First-principles data

Crystal, Space group, System, Functional, Remark, Result
K2SnBr6, Fm-3m, on the lattice of K2SnCl6, r2SCAN, doubtful, hole mass (harmonic mean over directions) 0.831 m_e
NaCl3, R-3m, "+1% uniaxial strain along [1-100], other dimensions held", MS1, -, "energy relative to the unstrained cell -0.118 meV/atom; uniaxial stress, positive in tension 0.142 GPa"
Ga4AlAsBi4, Imm2, fixed Ga4AlAsSb4 cell, LDA, -, computed band gap 0.00 eV
YRuZn4, F-43m, -, rVV10, -, Poisson's ratio (Hill average) 0.282; longitudinal speed of sound in a polycrystal 4.852 km/s; transverse speed of sound in a polycrystal 2.673 km/s; elastic Debye temperature 351.5 K
Ca4As2ClI, R-3m, -, HSE06, -, computed smallest direct gap 2.400 eV
Cd3Be5S4Se4, P3m1, P = 12 GPa, HSE06, -, computed smallest direct gap 1.393 eV; hole mass (harmonic mean over directions) 0.412 m_e
Sn3Ge, I-42d, -, rVV10, doubtful: it includes the strain energy of another functional's geometry, energy of formation 0.11 eV per atom
Ni3Cd, I4/mmm, -, WC, doubtful: it includes the strain energy of another functional's geometry, energy of formation 0.11 eV per atom